DFT results

Q: What does r²SCAN shifted to the HSE06 gap give for NpIn2O6 in P4_2/mnm?
A: The refractive index perpendicular to the c axis at 589 nm is 2.15 and the refractive index along the c axis at 589 nm is 2.25.

Task: estimate the r²SCAN+rVV10 shifted to the HSE06 gap result for UGaI6 in C2/m.
Answer: refractive index nb at 589 nm 2.38, n (λ = 589 nm, E at 15° to c) 2.56 and refractive index at 589 nm for light polarized at 32° to a 2.56

Q: What does r²SCAN+rVV10 shifted to the HSE06 gap give for C4H7N3O3 in P2_1/c?
A: The n (λ = 589 nm, E at 25° to c) is 1.47, the refractive index nb at 589 nm is 1.78 and the refractive index at 589 nm for light polarized at 18° to a is 1.80.

Task: estimate the r²SCAN+rVV10 shifted to the HSE06 gap result for HoCeCs2Se4 in P-3m1.
Answer: refractive index perpendicular to the c axis at 589 nm 2.18 and refractive index along the c axis at 589 nm 2.10

Task: estimate the r²SCAN+rVV10 shifted to the HSE06 gap result for C7H7CaNO6 in C2/c.
Answer: refractive index (589 nm, nearly ⊥ ab plane) 1.48, refractive index nb at 589 nm 1.81 and refractive index at 589 nm for light polarized at 3° to a 1.82

Task: estimate the r²SCAN shifted to the HSE06 gap result for ScTbGe2O7 in C2.
Answer: n (λ = 589 nm, E at 8° to c) 1.81, refractive index nb at 589 nm 1.84 and index of refraction at 589 nm approximately perpendicular to the bc-plane 1.85

Task: estimate the r²SCAN shifted to the HSE06 gap result for HgMgCaF6 in P4_2nm.
Answer: refractive index perpendicular to the c axis at 589 nm 1.51 and refractive index along the c axis at 589 nm 1.53

Q: What does r²SCAN+rVV10 shifted to the HSE06 gap give for SmCa3Sb3 in Cc?
A: The refractive index at 589 nm for light polarized at 56° to a is 3.80, the refractive index nb at 589 nm is 3.97 and the n (λ = 589 nm, E at 21° to c) is 3.84.

Q: What does r²SCAN shifted to the HSE06 gap give for PdAgLa2O6 in P-1?
A: The refractive index at 589 nm for light polarized at 41° to a is 2.73, the n (λ = 589 nm, E at 39° to c) is 3.49 and the n (λ = 589 nm, E at 51° to c) is 3.75.

Q: What does r²SCAN+U shifted to the HSE06 gap give for UTl2CsCl6 in R3?
A: The refractive index perpendicular to the c axis at 589 nm is 1.82 and the refractive index along the c axis at 589 nm is 1.80.

Q: What does r²SCAN shifted to the HSE06 gap + spin-orbit coupling give for La3AtO7 in Cmcm?
A: The refractive index na at 589 nm is 2.45, the refractive index nb at 589 nm is 2.46 and the refractive index along the c axis at 589 nm is 2.67.

Q: What does r²SCAN+U shifted to the HSE06 gap give for NiV2O10P2 in P2_1/c?
A: The refractive index at 589 nm for light polarized at 13° to a is 1.87, the refractive index nb at 589 nm is 1.87 and the n (λ = 589 nm, E at 17° to c) is 2.11.